{"compound": "Sr₃PbCl₈", "space_group": "#139", "method": "r²SCAN+rVV10", "hole effective mass m_h* in the (001) plane [m_e]": 1.3, "effective mass of holes in the c direction [m_e]": 5.9}
{"compound": "CsLiMo₃O₁₀", "space_group": "#62", "method": "DFT (r2SCAN)", "hole effective mass along the b axis [m_e]": 2.7, "m_h* (∥ a) [m_e]": 10}
{"compound": "C₂₂H₃₀N₄O₂", "space_group": "#2", "method": "r²SCAN+rVV10", "effective mass of holes at an angle of 11° to [1−1−1] [m_e]": 3.6, "m_h at 25° to the (100) plane normal [m_e]": 26, "effective mass of holes at an angle of 13° to [1−11] [m_e]": 46}
{"compound": "Li₃InRh₂O₆", "space_group": "#12", "method": "DFT (r2SCAN)", "hole effective mass m_h* at 17° from [100] [m_e]": 3.3, "hole effective mass along the b axis [m_e]": 8.2, "hole mass 17° off the ab-plane normal [m_e]": 15}
{"compound": "Cd₃(CO₃)(SeO₃)(OH)₂", "space_group": "#62", "method": "r²SCAN+rVV10", "hole effective mass along the b axis [m_e]": 7.9, "effective mass of holes in the c direction [m_e]": 12, "m_h* (∥ a) [m_e]": 14}
{"compound": "LuHI₂", "space_group": "#194", "method": "r²SCAN+rVV10", "hole effective mass m_h* in the (001) plane [m_e]": 1.3, "effective mass of holes in the c direction [m_e]": 0.63}
{"compound": "Li₄Tm₃ScSe₈", "space_group": "#166", "method": "DFT (r2SCAN)", "hole effective mass m_h* in the (001) plane [m_e]": 1.1, "effective mass of holes in the c direction [m_e]": 0.48}
{"compound": "Mn(C₄H₄N₂)₂(SeCN)₂", "space_group": "#12", "method": "r²SCAN+rVV10", "hole mass 19° off the ab-plane normal [m_e]": 2.3}
{"compound": "Tl3Pr2TbS6", "space_group": "C2/m", "method": "r²SCAN+rVV10", "hole effective mass perpendicular to the ab plane [m_e]": 0.22, "m_h* (∥ a) [m_e]": 0.51, "hole effective mass along the b axis [m_e]": 0.51}
{"compound": "Li₂PdTeO₆", "space_group": "#34", "method": "DFT (r2SCAN)", "hole effective mass along the b axis [m_e]": 2.5, "m_h* (∥ a) [m_e]": 12, "effective mass of holes in the c direction [m_e]": 18}
{"compound": "C₆H₁₄N₄O₂", "space_group": "#15", "method": "r²SCAN+rVV10", "m_h at 16° to the (100) plane normal [m_e]": 1.9, "hole effective mass along the b axis [m_e]": 3.0, "hole effective mass at 16° from the c axis [m_e]": 5.3}
{"compound": "lutetium nickelate perovskite", "space_group": "#14", "method": "r²SCAN+U", "hole mass 16° off the ab-plane normal [m_e]": 0.52, "hole effective mass along the b axis [m_e]": 1.2, "hole effective mass m_h* at 16° from [100] [m_e]": 1.6}
{"compound": "NaNp₅S₈", "space_group": "#82", "method": "DFT (r2SCAN)", "hole effective mass m_h* in the (001) plane [m_e]": 22, "effective mass of holes in the c direction [m_e]": 6.8}
{"compound": "Ag3VO4", "space_group": "Pmn21", "method": "DFT (r2SCAN)", "effective mass of holes in the c direction [m_e]": 1.1, "m_h* (∥ a) [m_e]": 2.0, "hole effective mass along the b axis [m_e]": 5.9}
{"compound": "LuBiO₃", "space_group": "#15", "method": "DFT (r2SCAN)", "m_h at 14° to the (100) plane normal [m_e]": 3.0, "hole effective mass at 14° from the c axis [m_e]": 6.5, "hole effective mass along the b axis [m_e]": 9.7}
{"compound": "C10H16N6S", "space_group": "P-1", "method": "r²SCAN+rVV10", "hole effective mass m_h* at 4° from [010] [m_e]": 12, "hole mass 8° off the ab-plane normal [m_e]": 28, "hole effective mass m_h* at 8° from [100] [m_e]": 35}
{"compound": "Ag₂ZnZr₂F₁₄", "space_group": "#12", "method": "DFT (r2SCAN)", "hole effective mass along the b axis [m_e]": 1.8, "effective mass of holes at an angle of 19° to [10−1] [m_e]": 14, "effective mass of holes at an angle of 19° to [101] [m_e]": 34}
{"compound": "Bi₂OS₂", "space_group": "#36", "method": "DFT (r2SCAN)", "hole effective mass along the b axis [m_e]": 0.56, "effective mass of holes in the c direction [m_e]": 0.69, "m_h* (∥ a) [m_e]": 0.84}
{"compound": "Ac6TeO12", "space_group": "R-3", "method": "DFT (r2SCAN)", "hole effective mass m_h* in the (001) plane [m_e]": 5.0, "effective mass of holes in the c direction [m_e]": 12}
{"compound": "CsAgIn₂Cl₈", "space_group": "#148", "method": "r²SCAN+rVV10", "hole effective mass m_h* in the (001) plane [m_e]": 12}
{"compound": "SrMg₂MnH₈", "space_group": "#164", "method": "DFT (r2SCAN)", "hole effective mass m_h* in the (001) plane [m_e]": 2.7}
{"compound": "NiPdO₃", "space_group": "#148", "method": "r²SCAN+U", "hole effective mass m_h* in the (001) plane [m_e]": 3.3, "effective mass of holes in the c direction [m_e]": 4.8}
{"compound": "SiH₂", "space_group": "#11", "method": "r²SCAN+rVV10", "effective mass of holes at an angle of 2° to [101] [m_e]": 0.67, "hole effective mass along the b axis [m_e]": 1.1, "effective mass of holes at an angle of 19° to [10−1] [m_e]": 23}
{"compound": "6H-CdI2", "space_group": "P-3m1", "method": "r²SCAN+rVV10", "hole effective mass m_h* in the (001) plane [m_e]": 1.2, "effective mass of holes in the c direction [m_e]": 2.7}
{"compound": "Bi₂FePdO₆", "space_group": "#14", "method": "r²SCAN+U", "m_h* (∥ a) [m_e]": 0.73, "hole effective mass along the b axis [m_e]": 0.90, "hole effective mass perpendicular to the ab plane [m_e]": 33}
{"compound": "C₈H₄Cu₃N₇", "space_group": "#15", "method": "r²SCAN+rVV10", "hole effective mass at 4° from the c axis [m_e]": 2.7, "m_h at 4° to the (100) plane normal [m_e]": 20, "hole effective mass along the b axis [m_e]": 24}
{"compound": "Na₂MnFeF₇", "space_group": "#74", "method": "r²SCAN+U", "m_h* (∥ a) [m_e]": 1.4}
{"compound": "C₈H₁₄AgNO₅S", "space_group": "#2", "method": "r²SCAN+rVV10", "effective mass of holes at an angle of 4° to [011] [m_e]": 1.4, "effective hole mass at 24 degrees from the direction perpendicular to the a–c plane [m_e]": 3.0, "m_h* (∥ a) [m_e]": 27}
{"compound": "YAuSe₂", "space_group": "#7", "method": "DFT (r2SCAN)", "hole effective mass along the b axis [m_e]": 0.36, "effective mass of holes in the c direction [m_e]": 0.38, "hole effective mass along a* [m_e]": 4.2}
{"compound": "Rb2Cd3Br8", "space_group": "C2/m", "method": "r²SCAN+rVV10", "hole effective mass along the b axis [m_e]": 3.8, "effective mass of holes in the c direction [m_e]": 5.7}
{"compound": "Cs₂CuF₄", "space_group": "#139", "method": "DFT (r2SCAN)", "hole effective mass m_h* in the (001) plane [m_e]": 19}
{"compound": "Ni(SO₄)₂", "space_group": "#146", "method": "r²SCAN+U", "hole effective mass m_h* in the (001) plane [m_e]": 36, "effective mass of holes in the c direction [m_e]": 18}